Computed values

formula & space group & theory & heat of formation [eV atom⁻¹] & lab value \\
\hline
AgBiS2 & C2/c & r²SCAN & -0.3 & AgBiS2 (phase not stated): formation enthalpy = -118.6 kJ/mol, or -0.3073 eV/atom (298 K, EMF) \\